First-principles data

When La2TaNbO8 (space group P2) is calculated with r2SCAN meta-GGA, the density is 6.823 g/cm³, the mean distance to the nearest neighbour is 2.001 Å, the lattice constant a is 5.310 Å, the lattice constant b is 5.711 Å, the lattice constant c is 5.488 Å and the β of the conventional cell is 96.28 °.
When NbSSe (space group P-6m2) (P-6m2 order with 5% unlike pairs) is calculated with PBE+D3(BJ), the density is 5.683 g/cm³, the mean distance to the nearest neighbour is 2.516 Å, the lattice constant a is 3.363 Å and the lattice constant c is 24.34 Å.